Calculated properties

According to r2SCAN+U, RbMn<sub>4</sub>(PO<sub>4</sub>)<sub>3</sub> (space group Pnnm) has a conduction-band effective mass of 0.53 m_0.

At the r2SCAN level, Co<sub>2</sub>Rh<sub>3</sub>Pt<sub>3</sub> (space group Pmmm) shows a Co atomic magnetic moment μ(Co) of 2.28 μB.

According to r2SCAN+rVV10, BaYbAsCl (space group R3m) has an E<sub>form</sub> of -1.9 eV per atom.

According to r2SCAN+rVV10, Sc2GeTe4 (space group C2/m) has an electron density-of-states effective mass of 0.81 m_0, a CB effective density of states at 300 K of 1.8e+19 cm^-3, an energy difference between the first and second conduction bands of 0.43 eV, an effective mass (holes) of 0.55 m_0, a density of states effective mass of holes of 0.95 m_0 and an effective valence band density of states (300 K) of 2.3e+19 cm^-3.

At the r2SCAN level, Mg<sub>3</sub>IO<sub>6</sub> (space group R-3) shows an electron density-of-states effective mass of 1.5 m_0, a CB effective density of states at 300 K of 4.8e+19 cm^-3, an energy difference between the first and second conduction bands of 1.74 eV, an effective mass (holes) of 9.2 m_0, a density of states effective mass of holes of 14 m_0 and an effective valence band density of states (300 K) of 1.3e+21 cm^-3.

According to r2SCAN, Mn5Co4Ru (space group P4/mmm) has a plasma energy of 3.76 eV, a Fermi velocity v<sub>F</sub> (rms) of 3.11 ×10⁵ m/s, a λ × ρ<sub>0</sub> of 12.6 ×10⁻¹⁶ Ω m², a lowest Drude plasma frequency of 3.33 eV, an ω<sub>p</sub>,max of 3.95 eV and a figure of merit ρλ along the optimal transport axis of 11.2 ×10⁻¹⁶ Ω m².

At the r2SCAN+rVV10 level, Sr<sub>2</sub>VS<sub>4</sub> (space group P2<sub>1</sub>/m) shows a hole mass 4° off the bc-plane normal of 1.5 m_0, a hole effective mass along [010] of 7.2 m_0 and a hole effective mass at 4 degrees from the crystallographic c direction of 7.2 m_0.

At the r2SCAN level, La2IrPdP2 (space group P-6m2) shows a bandgap calculated with spin–orbit coupling (SOC) of 0.00 eV.

According to r2SCAN, UB<sub>12</sub>H<sub>12</sub> (space group P31c) has a basal-plane hole effective mass of 7.1 m_0.

At the HSE06 level, La<sub>2</sub>CoO<sub>5</sub> (space group P1) shows a maximum magnitude of the atomic-sphere moment μ(Co) of 2.30 μB and a maximum magnitude of the atomic-sphere moment μ(O) of 0.19 μB.

At the r2SCAN+U level, Sr3Co2TiO9 (space group C2) shows a net magnetization of 0.4 μ_B/atom.

According to r2SCAN+rVV10, As2S3O12 (space group P21/c) has a splitting of the top two valence bands of 0.00 eV.